DFT results

| compound | space group | case | method | remark | result |
|---|---|---|---|---|---|
| bromellite (BeO) | - | bromine-for-oxygen substitution (BrO), with the pure elements as reservoirs | r²SCAN with HSE06 band edges | not converged with the cell's size; not checked against measurements | formation energy for EF in the middle of the band gap 8.82 eV; equilibrium charge state for a mid-gap Fermi level 1 e |
| ordered Ga0.75Al0.25P | #215 | boron-for-gallium substitution (BGa), an ordered alloy, with the pure elements as reservoirs | hybrid DFT (HSE06) | not checked against measurements | formation energy for EF in the middle of the band gap 1.37 eV; equilibrium charge state for a mid-gap Fermi level 0.00 e; formation energy at the VBM for charge state 0 1.37 eV |
| 2H-MoSe2 | #194 | cerium-for-molybdenum substitution (CeMo), with the pure elements as reservoirs | hybrid DFT (HSE06) | a hybrid suits this metal reservoir poorly; not checked against measurements | formation energy for EF in the middle of the band gap -0.56 eV; equilibrium charge state for a mid-gap Fermi level -2 e; formation energy at the VBM for charge state 0 -0.01 eV; formation energy at the VBM for charge state -1 0.16 eV; formation energy at the VBM for charge state -2 0.86 eV |
| rhombohedral Bi2Te3 | R-3m | Fe on Bi's site, with the pure elements as reservoirs | r²SCAN+rVV10 with HSE06 band edges | not checked against measurements | formation energy for EF in the middle of the band gap 1.04 eV; equilibrium charge state for a mid-gap Fermi level -1 e |
| sphalerite-type CdTe | - | cobalt-for-cadmium substitution (CoCd), with the pure elements as reservoirs | r²SCAN+rVV10 with HSE06 band edges | not checked against measurements | formation energy for EF in the middle of the band gap 1.23 eV; equilibrium charge state for a mid-gap Fermi level 0.00 e |
| rhombohedral Bi2Se3 | R-3m | Hf on Bi's site, with the pure elements as reservoirs | r²SCAN+rVV10 with HSE06 band edges | not checked against measurements | formation energy for EF in the middle of the band gap -3.06 eV; equilibrium charge state for a mid-gap Fermi level 1 e |
| ordered In0.25Al0.75As | #215 | titanium-for-indium substitution (TiIn), an ordered alloy, with the pure elements as reservoirs | hybrid DFT (HSE06) | a hybrid suits this metal reservoir poorly; not checked against measurements | formation energy for EF in the middle of the band gap 0.03 eV; equilibrium charge state for a mid-gap Fermi level 0.00 e; formation energy at the VBM for charge state +1 -0.54 eV; formation energy at the VBM for charge state 0 0.03 eV; formation energy at the VBM for charge state -1 1.59 eV |
| Aurivillius-phase SrBi2Ta2O9 | #36 | boron-for-oxygen substitution (BO), on the 8b site with 1 Ta neighbours at a mean 1.89 Å, with the pure elements as reservoirs | rev-vdW-DF2 with HSE06 band edges | an unsure finite-size correction; a lower state may be missing; not checked against measurements | formation energy for EF in the middle of the band gap -1.74 eV; equilibrium charge state for a mid-gap Fermi level 5 e |